{"formula": "amorphous InGaZnO4", "case": "Ga atom (bonded to 4 O; 3.22 Å from the defect) at interstitial H (charge -1; as H on metal; nearest metals Zn at 1.8 Å, In at 2.0 Å, Ga at 2.8 Å, Ga at 3.1 Å and In at 3.2 Å)", "xc": "r²SCAN", "remark": "not checked against measurements; a learned potential made the glass; usually not the lowest form at this charge; without the cell's charged background, about 0.2 eV higher per unit of positive charge; with the core hole its sign may differ", "ΔE_B(Ga 1s, initial state) with respect to the pristine-film Ga average [eV]": -0.12, "initial-state Ga 1s core-level binding energy shift relative to the same atom in the defect-free structure [eV]": 0.30}